Crystal  System  Functional  Remark  Result
bare (110) surface of rutile GeO<sub>2</sub>  etch step *GeBr2 + HBr(g) → *GeBr2-Br + H (on 1 O) (HBr splitting its H-Br bond; once the site has reacted with 2 HBr), computational cell spanning 1.07 nm² in the surface plane  RPBE//r2SCAN+rVV10  not checked against measurements; an adsorbed atom ends beneath the surface; other bonds change too; sensitive to the slab's thickness  energy of the same dissociation from the separated reactants to its lowest product found, which may be bonded otherwise than in the equation -0.79 eV
bare GaP(110)  etch step *PH + HF(g) → F (on 1 Ga) + *PH-H (HF splitting its H-F bond; once the site has reacted with 1 HF), 1.25 nm² cell  RPBE//r2SCAN+rVV10  not checked against measurements; other bonds change too  ΔE of the same dissociation (separated reactants → most stable product found, not necessarily bonded as written) -0.32 eV